compound  symmetry  case  method  remark  result  lab value
Ti3Nb2Ru5  P4/mmm  (110)-oriented surface, slab thickness = 8.7 Å  r2SCAN meta-GGA  -  specific surface energy 2.45 J/m²  -
In3GaSbAs3  Pm  -  PET-MAD-S 1.6 (machine-learned potential)  -  Hill shear modulus 20.19 GPa; polycrystalline Young's modulus (Hill) 44.99 GPa; maximum zone-centre vibrational frequency of the computational cell 239.4 cm⁻¹; Poisson's ratio νH in the Hill approximation 0.114; calculated Vickers hardness (empirical relation) 3.048 GPa; longitudinal sound velocity vl (polycrystalline) 2.907 km/s  -
CsHPtF6  C2  -  r2SCAN meta-GGA  -  computed width of the largest electronic gap close to EF 2.804 eV; computed occupied-unoccupied gap 2.804 eV  -
Ba2PtPdGa6  R-3m  Hg incorporated on the Ga sublattice, 1 of 18 replaced  r2SCAN+rVV10+SOC  -  electronic density of states near the Fermi level (within about 0.4 eV) 0.292 states/eV per atom  -
Hf5MnSb2  C2/c  neutral Mn vacancy, 32-atom cell  PBEsol+DMFT  -  highest long-lived on-site d-electron moment in the paramagnetic (PM) phase 0.423 Bohr magnetons; largest instantaneous d-electron local moment 2.039 Bohr magnetons  -
Rh2AgSn2  -  (100) thin film, approximately 11 Å thick, indexed in the unit cell of the ordered structure  DFT (PBEsol)  -  vacuum work function 4.54 eV  -
ScCo2In  P4/mmm  neutral In-on-Sc antisite, 32-atom cell, from the pure elements  r2SCAN meta-GGA  -  formation enthalpy 1.27 eV  -
LaInF6  Fm-3m  O incorporated on the F sublattice, 1 of 24 replaced  DFT (PBEsol)  -  net spin magnetization integrated over the cell 1 Bohr magnetons; largest on-site spin moment 0.857 Bohr magnetons  -
anti-K2NiF4-type K4OBr2  -  neutral H interstitial defect, relative to the pure elements, supercell of 35 atoms  DFT (PBEsol)  -  formation enthalpy -0.10 eV  -
Nb3VTe8  -  Sb incorporated on the Te sublattice (next to 2 Nb and 1 V) in a sheet, with 4.17% antimony  r2SCAN meta-GGA  not the ground state; doubtful: the cells may differ in a second way, such as a distortion that only some of them made, so their differences needn't come from the stated change  thickness excluding van der Waals radii 3.716 Å; mean distance between the dopant and its 3 nearest neighbours 2.831 Å; relative variation of the area per atom -0.706 %  -
HfAgZn  P-6m2  (11-20)-oriented surface, slab thickness = 11.3 Å  vdW-DF3-opt2  doubtful: it includes the strain energy of another functional's geometry  specific surface energy 1.74 J/m²  -
SrCo2Ga5  Immm  (100) surface, 5.9 Å film  HSE12  -  electronic density of states near the Fermi level (within about 0.2 eV) 0.318 states/eV per atom  -
Ta3W2N5  Amm2  neutral N vacancy (site 1 of 5), 50-site supercell  SOGGA  -  electronic density of states near the Fermi level (within about 0.4 eV) 0.308 states/eV per atom  -
Ba3Ga4Si2  C2/m  (110)-oriented surface, slab thickness = 4.0 Å  DFT (PBEsol)  -  vacuum work function 2.81 eV  -
LaAuZnAs2  P3m1  -  MS-B86bl  -  electronic density of states near the Fermi level (within about 0.4 eV) 0.108 states/eV per atom  -
Zr2TiN2  C2/m  neutral Zr vacancy (4-fold site), 30-atom cell  HSE06 hybrid DFT  -  electronic density of states near the Fermi level (within about 0.4 eV) 0.325 states/eV per atom  -
ScCu5Ga6Si  P1  middle pair  HSEsol  -  electronic density of states near the Fermi level (within about 0.4 eV) 0.213 states/eV per atom  -
Ba2SrPd9  C2/m  neutral interstitial Pd, relative to the pure elements, supercell of 36 atoms  r2SCAN+SOC  doubtful: it includes the strain energy of another functional's geometry  formation enthalpy 1.80 eV  -
Y6SiS5  C2/m  Se incorporated on the S sublattice (site 2 of 3), with 20% selenium  TM  -  electronic density of states near the Fermi level (within about 0.4 eV) 0.380 states/eV per atom  -
Sc3Ru2Cu  P4/mmm  (110)-oriented surface, slab thickness = 9.1 Å  r2SCAN-L  doubtful  electronic density of states near the Fermi level (within about 0.2 eV) 0.697 states/eV per atom  -
PuRh3  Pm-3m  -  SOGGA  doubtful: it includes the strain energy of another functional's geometry  formation enthalpy -0.20 eV per atom  formation enthalpy -198 kJ/mol, or -0.513 eV/atom (298 K, Knudsen effusion mass spectrometry)
Mg2LaAs2  P-3m1  (10-11)-oriented surface, slab thickness = 10.0 Å  HSE06 hybrid DFT  doubtful: it includes the strain energy of another functional's geometry  specific surface energy 1.03 J/m²  -
Zr2AlSi2  Immm  (100)-oriented surface, slab thickness = 3.9 Å  BEEF-vdW  -  vacuum work function 4.57 eV  -
B5N3P2  Imm2  Si incorporated on the B sublattice (next to 4 N), 1 of 35 replaced  HSE06 hybrid DFT  doubtful: it includes the strain energy of another functional's geometry  substitution energy E_sub 1.93 eV  -
Si2Se  -  neutral Si-on-Se antisite in a sheet, 24-atom simulation cell, Se-rich chemical potentials  SCAN  doubtful: it includes the strain energy of another functional's geometry  formation enthalpy 2.57 eV  -
Sr2PdGa3  P-6m2  -  DFT (PBEsol)  -  computed E_gap 0.00 eV  -
RhZn2Ga  P4/mmm  neutral Rh-on-Zn antisite, relative to the pure elements, supercell of 32 atoms  MACE-MPA-0 (machine-learned potential)  -  formation enthalpy -1.16 eV  -
Ca3MgPd8  Cm  neutral Pd vacancy (site 4 of 4), 36-site supercell  DFT (PBEsol)  -  electronic density of states near the Fermi level (within about 0.4 eV) 0.535 states/eV per atom  -
GaAlAsSb  P3m1  Bi incorporated on the Sb sublattice (next to 4 Ga), 1 of 9 replaced  MS1  -  computed occupied-unoccupied gap 0.000 eV  -
PtCu2Al  C2/m  -  HSE06 hybrid DFT  -  electronic density of states near the Fermi level (within about 0.4 eV) 0.236 states/eV per atom  -
LaIrAl  P-62m  (10-10)-oriented surface, slab thickness = 12.2 Å  r2SCAN meta-GGA  -  specific surface energy 1.14 J/m²  -
TiN  -  Pd incorporated on the Ti sublattice, with 3.7% palladium  r2SCAN meta-GGA  doubtful: the cells may differ in a second way, such as a distortion that only some of them made, so their differences needn't come from the stated change  electronic density of states near the Fermi level (within about 0.4 eV) 0.375 states/eV per atom  -